First-principles data

## CuNi (Pmma, #51), on the lattice of PtCu
HSE12 results
magnetization M: 0.51 Bohr magnetons per atom

## L21 Co2MnGe, at 5 GPa
HISS results
magnetization M: 1.88 Bohr magnetons per atom
lab value: Co2MnGe (Fm-3m) at ambient pressure: saturation moment per atom = 1.27 μB (low temperature compared to Tc, SQUID magnetometry)